First-principles data

According to r²SCAN on PBEsol geometries, Ga solute substituting for Mo at the screw dislocation with Burgers vector 1/2⟨111⟩ in Mo (molybdenum) (space group Im-3m, no. 229) (Burgers vector 1/2⟨111⟩, line along ⟨111⟩, one defect per 8.1 Å of line) (remark: this method missed its lab check in other metals) has a binding energy to the dislocation (positive if they attract) of 0.57 eV.
According to r2SCAN, ZrO2 (polar orthorhombic Pca2₁) doped with Sr on 3.12% of the cation sublattice and charge-balanced by vacancies on 1.56% of O sites ((001) film at -1% biaxial strain, one quasi-random Zr31SrO63 cell, single domain, axis 1 the long one and 3 along the polarization as counted from fluorite) (remark: not checked against measurements) has an elastic constant C11 of 379 GPa, an elastic constant C22 of 367 GPa, an elastic constant C33 of 377 GPa, an elastic constant C23 of 128 GPa, an elastic constant C13 of 116 GPa and an elastic constant C12 of 157 GPa.
At the r²SCAN with HSE06 band edges level, fluorine in an interstitial position in WO3 (tungstic oxide) (space group P2_1/c, no. 14) (in the growth that favours it most, with chemical potentials relative to the elements of -2.48 eV for F) (remark: a lower state may be missing; not checked against measurements) shows a formation energy with Fermi level at valence band top (charge +2) of -1.00 eV, a formation energy with Fermi level at valence band top (charge +1) of 0.61 eV, a formation energy with Fermi level at valence band top (charge 0) of 2.92 eV, a formation energy with Fermi level at valence band top (charge -1) of 4.06 eV and a formation energy with Fermi level in mid gap of 2.11 eV.
At the DLPNO-CCSD(T)/CBS//B3LYP-D4 plus ωB97M-V/SMD solvation level, neutral In–P bond hydrolysis in In(OH)2(H2O)–PH2 (InP cluster model) in water (1 further explicit water, in pure water, hydrolysis) (remark: this method missed its lab check; the change with temperature is unreliable; the metal has fewer neighbors than in many solids, so may react far more easily than its film; the metal may hold too few waters; ωB97M-V's barriers on metals are below measured ones) shows a log10 of the Eyring rate per bond in s⁻¹ (80 °C, in pure water) of -3.8 and a log10 of the Eyring rate per bond in s⁻¹ (160 °C, in pure water) of -2.1.
At the transition-state theory on r²SCAN+rVV10 (no better than guessing on published processes) level, the initial uptake of dichlorobis(cyclopentadienyl)hafnium after the inhibitor bis(dimethylamino)dimethylsilane (100 Pa; a full layer wherever it stays) on clean W(110) compared with amorphous SiO2 with an OH density of 4.1 nm⁻² (precursor at 10 Pa) (remark: this method missed its lab check on sticking probabilities; first steps on ideal surfaces, not a film's selectivity; one patch of a glass that a learned potential made; the reference surface relaxed to a lower form; the slab has a lower form; this approach missed its lab check on selectivity; uptake on SiO2 may be too high; uptake on W(110) may be too high) shows a log10 of the uptake rate on W(110) over that on SiO2 (150 °C) of 1.0, a log10 of the uptake rate on W(110) over that on SiO2 (250 °C) of 1.0 and a log10 of the uptake rate on W(110) over that on SiO2 (350 °C) of 1.1.
At the PBEsol ΔSCF on r²SCAN+rVV10 geometries level, a surface Ga atom (bonded to 3 O, and to O of the adsorbate; 0.1 Å below the adsorbate-free surface's top heavy atom) beside the adsorbed product of the step MoO2Cl2 → MoO2Cl* + Cl* on bare β-Ga2O3(010) (coverage 0.73 per nm²) (remark: its lab check passed, but had no case like this; the surface is metastable, as it has a lower form; its calibration, in a metal, may not carry over; the product may have lower forms) shows a core-level Ga 2p3/2 binding energy (from the vacuum level of the adsorbate-free surface, calibrated to one measured line) of 1122.79 eV.
At the harmonic transition-state theory on optB88-vdW//rev-vdW-DF2 level, the reaction COH* → OH* + C* on Al-terminated Al3Ta(110) (remark: the same calculation in rev-vdW-DF2 missed its lab check on barriers) shows a log10 of the forward rate constant in s⁻¹ (200 °C) of 9.1, a log10 of the forward rate constant in s⁻¹ (300 °C) of 9.7 and a log10 of the forward rate constant in s⁻¹ (400 °C) of 10.2.
At the PBEsol ΔSCF on r²SCAN+rVV10 geometries level, a C atom (in C2F4; bonded to 2 F and C, and to Si of the surface) of reacted C2F4 (turned into C2HF4O (with OH from the slab, on Si)) on α-cristobalite SiO2(101) surface with 4.9 single silanol groups per nm² (coverage 0.61 per nm²) (remark: its lab check passed, but had no case like this; other products may be lower) shows a core-level C 1s binding energy (from the vacuum level of the adsorbate-free surface, calibrated to one measured line) of 294.73 eV.